First-principles data

| crystal | space group | system | method | PBEsol equilibrium volume [Å³/atom] | energy of formation ΔEf (GGA-PBEsol) [eV atom⁻¹] | maximum local magnetic moment (PBEsol) [Bohr magnetons] |
|---|---|---|---|---|---|---|
| Li2BiFe3O8 | No. 212 | compare: mixture | PBEsol | 10.53 | -1.428 | 2.73 |